When an O atom (in C2H6InO; bonded to H and In, and to Zn of the surface) of the adsorbed product of the step O-InEt2* + H2O → O-InEt(OH)* + C2H6 (earlier: InEt3 binds at O-H and loses Et as C2H6) on hydroxylated (0001) slab of wurtzite ZnO (bridging OH: 5.6 nm⁻²) (coverage = 0.92/nm2) is calculated with HSE06 ΔSCF on r2SCAN+rVV10 geometries (remark: its lab check passed, but had no case like this; the slab has an unscreened polarization field; the slab's own field lowers the top's lines by roughly 0.2 eV against the substrate's; the product may have lower forms), the O 1s core ionization energy (relative to the vacuum level of the surface with no adsorbate, calibrated using one experimental peak) is 534.61 eV and the oxygen 1s core-electron binding energy shift (ΔCEBE) from the same level in the substrate is 1.50 eV.
When a surface O atom (bonded to H and Hf; accepting an H bond from N; level with the adsorbate-free surface's top heavy atom) beside reacted Zr(NMe2)4 (turned into C8H26N4Zr (with H2 from the slab, on O)) on hydroxylated m-HfO<sub>2</sub>(-111) termination (per nm²: 2.3 terminal OH, 2.3 μ-OH, 2.3 H<sub>2</sub>O) (coverage = 0.76/nm2) is calculated with r2SCAN ΔSCF on r2SCAN+rVV10 geometries (remark: its lab check passed, but had no case like this; other products may be lower), the O 1s core ionization energy (relative to the vacuum level of the surface with no adsorbate, calibrated using one experimental peak) is 535.52 eV, the oxygen 1s core-electron binding energy shift (ΔCEBE) from the same level in the substrate is 0.78 eV, the initial-state component of the O 1s binding energy shift with respect to the substrate line is -0.18 eV and the final-state component of the O 1s CLS (referenced to the substrate line) is 0.96 eV.
We ran PBEsol ΔSCF on r2SCAN+rVV10 geometries on a surface O atom (bonded to H and Si, and to Ga of the adsorbate; donating an H bond to O; 0.1 Å below the adsorbate-free surface's top heavy atom) beside intact adsorbed GaCl3 on α-SiO<sub>2</sub>(0001) (quartz) with 9.7 geminal Si–OH groups per nm² (coverage = 0.70/nm2) (remark: its lab check passed, but had no case like this) and found that its O 1s core ionization energy (relative to the vacuum level of the surface with no adsorbate, calibrated using one experimental peak) is 538.88 eV and its oxygen 1s core-electron binding energy shift (ΔCEBE) from the same level in the substrate is 0.90 eV.
When a surface O atom (bonded to 4 La; 1.3 Å below the adsorbate-free surface's top heavy atom; one of 2 alike) beside reacted Si2Cl6 (split into Cl4Si2 (on La and O) and 2 × Cl (on La)) on bare hexagonal La2O3(0001) (coverage 0.83 per nm²) is calculated with PBEsol ΔSCF on r2SCAN+rVV10 geometries (remark: its lab check passed, but had no case like this; other products may be lower; a little less sure, as it converged slowly), the O 1s core ionization energy (relative to the vacuum level of the surface with no adsorbate, calibrated using one experimental peak) is 533.22 eV.
We ran r2SCAN ΔSCF on r2SCAN+rVV10 geometries on a surface O atom (bonded to 3 Al; 1.3 Å below the adsorbate-free surface's top heavy atom) beside intact adsorbed RuCp2 on clean amorphous Al<sub>2</sub>O<sub>3</sub> (coverage = 0.90/nm2) (remark: its lab check passed, but had no case like this; one small patch, and a learned potential made the glass; a bond of the surface opens) and found that its O 1s core ionization energy (relative to the vacuum level of the surface with no adsorbate, calibrated using one experimental peak) is 537.15 eV, its oxygen 1s core-electron binding energy shift (ΔCEBE) from the same level in the substrate is 0.27 eV, its initial-state component of the O 1s binding energy shift with respect to the substrate line is 0.52 eV and its final-state component of the O 1s CLS (referenced to the substrate line) is -0.25 eV.
When an O atom (bonded to H and C) of intact adsorbed HCOOH on clean bixbyite In<sub>2</sub>O<sub>3</sub>(111) surface (coverage = 0.56/nm2) is calculated with HSE06 ΔSCF on r2SCAN+rVV10 geometries (remark: at best metastable, as a reacted form is lower; a bond of the surface opens), the O 1s core ionization energy (relative to the vacuum level of the surface with no adsorbate, calibrated using one experimental peak) is 537.13 eV and the oxygen 1s core-electron binding energy shift (ΔCEBE) from the same level in the substrate is 2.23 eV.
We ran HSE06 ΔSCF on r2SCAN+rVV10 geometries on a surface O atom (bonded to Ti, and to Ti of the adsorbate; 0.4 Å above the adsorbate-free surface's top heavy atom) beside the adsorbed product of the step O-TiBr3* + H2O → O-TiBr2(OH)* + HBr (earlier: TiBr4 binds at O-H and loses Br as HBr) on OH-terminated anatase TiO<sub>2</sub>(001) (4.7 terminal OH nm⁻²) (coverage = 0.78/nm2) (remark: its lab check passed, but had no case like this; the real surface's full reconstruction is left out; the product may have lower forms) and found that its O 1s core ionization energy (relative to the vacuum level of the surface with no adsorbate, calibrated using one experimental peak) is 535.65 eV and its oxygen 1s core-electron binding energy shift (ΔCEBE) from the same level in the substrate is -0.11 eV.